Computed values

formula	space group	case	method	result	measured
MgScCuZn intermetallic	F-43m	-	HISS	calculated band gap Eg 0.00 eV	-
LaZnPO	R-3m	under uniaxial strain of -1.5% in the [11-20] direction	MACE-MPA-0 (machine-learned potential)	lowest optical phonon frequency at Γ (imaginary shown as negative) 71.81 cm^-1	-
Mg2GeO4	Imma	on the lattice of Mg2SiO4	GW (G0W0 from PBEsol)	calculated direct gap Eg,dir 6.198 eV	Mg2GeO4 (spinel, Fd-3m): optical gap = 5.1 eV (film, spectroscopic ellipsometry)
Ba2MgInZn2Ga4	C222	-	HSE06 hybrid DFT	incompressibility 46 GPa	-